First-principles data

Q: What does r²SCAN+rVV10 give for monoclinic C13H15F3N2OS [#4]?
A: The electron mass (along b) is 16 m_e and the electron mass (at 17° from the normal to the ab plane) is 32 m_e.

Q: What does r²SCAN give for trigonal LaPtCrO6 [#163]?
A: The electron mass (in the ab plane) is 2.4 m_e and the electron mass (along c) is 40 m_e.

Task: estimate the r²SCAN result for tetragonal ordered Hf0.5Ti0.5O2 [#88].
Answer: electron mass (in the ab plane) 2.0 m_e

Task: estimate the r²SCAN+rVV10 result for K4Nb2S11 [Pca21].
Answer: electron mass (along c) 1.2 m_e, electron mass (along b) 3.6 m_e and electron mass (along a) 9.2 m_e

Task: estimate the r²SCAN result for tetragonal Rb2AlHF4 [#123].
Answer: electron mass (in the ab plane) 0.98 m_e and electron mass (along c) 1.9 m_e

Q: What does r²SCAN give for orthorhombic BaCdO2 [#62]?
A: The electron mass (along c) is 0.33 m_e, the electron mass (along a) is 0.34 m_e and the electron mass (along b) is 0.35 m_e.

Task: estimate the r²SCAN+U+rVV10 result for monoclinic TlCaVBr6 [#15].
Answer: electron mass (at 16° from [101]) 2.1 m_e, electron mass (at 18° from [10−1]) 4.3 m_e and electron mass (along b) 4.8 m_e

Q: What does r²SCAN give for monoclinic K4CdZnGe2 [#12]?
A: The electron mass (at 6° from the normal to the ab plane) is 0.37 m_e, the electron mass (along b) is 0.70 m_e and the electron mass (at 6° from a) is 1.5 m_e.